DFT results

Within HSE06 (partly with r2SCAN force constants) + T-matrix and Boltzmann transport, Sn at the C position in 3C-silicon carbide (No. 216) (q = +2, 2S = 2, no scattering by free electrons or holes) (remark: the same calculation in r2SCAN missed its lab check on dopants that give free carriers; the defect's scattering is probably a little low; leaves out scattering by the defect's spin or reorientation; may not be converged in the phonon mesh; rough, as its electronic state depends on the k-points) is found to have a threshold defect concentration (lowering the lattice thermal conductivity at 300 K by 10%) of 1.4e+18 cm⁻³ and a threshold defect concentration (lowering the lattice thermal conductivity at 300 K by 50%) of 2.5e+19 cm⁻³.